Calculations on an O atom (bonded to 1 Ga and 2 Zn at 1.83 to 2.02 Å) in InGaZnO$_{4}$ (amorphous, low density, 4.75 g/cm³) (defect-free, quenched sample 5) with LAK on r2SCAN geometries (remark: such values missed their lab check; a learned potential made the glass) yield a quadrupole coupling C_Q of ¹⁷O of 5.02 MHz.
Calculations on the reaction O-Mo(NtBu)2(NMe2)* + H2O + H2O → O-Mo(NtBu)2(OH)* + HNMe2 + H2O (co-reactant's ligand exchange; following O-H* + Mo(NtBu)2(NMe2)2 → O-Mo(NtBu)2(NMe2)* + HNMe2; the grafted Mo is bonded to one O of the surface) on α-cristobalite SiO$_{2}$(101) surface with a single-silanol density of 4.9 nm⁻² (1.63 nm² cell) with r2SCAN+rVV10 yield a zero-point correction to the activation barrier (from the adsorbed state) of -0.07 eV, a zero-point correction to the transition-state energy (relative to the separated reactants) of 0.12 eV, a zero-point correction to the co-adsorption energy of both molecules before reaction of 0.19 eV and a zero-point correction to the reaction energy (from the separated reactants to the separated products) of 0.06 eV.
With ωB97M-V//ωB97X-D3(BJ), we obtain for the gas-phase dissociative electron attachment e⁻ + IrCp(CO)(PH3) → IrCp(PH3)⁻ + CO (remark: not checked against measurements) a thermochemical threshold energy at 0 K of 2.02 eV.
Calculations on the short-circuited Mo(110)/Pca2_1-Hf$_{0.5}$Zr$_{0.5}$O$_{2}$(001)/Mo(110) heterostructure (8 cation planes thick, ordered alloy, bcc Mo strained to fit the film, abrupt single-domain model, polarization counted from cubic fluorite, with Nb in place of all the outermost cations and 1/2 O added for each outermost cation at its top interface, polarized away from the top interface, planes counted from the interface that the polarization points away from) with r2SCAN+rVV10 (remark: not checked against measurements) yield a density of states at the Fermi level in cation plane 7 of 0.0073 per eV per cation and a density of states at the Fermi level in cation plane 8 of 0.15 per eV per cation.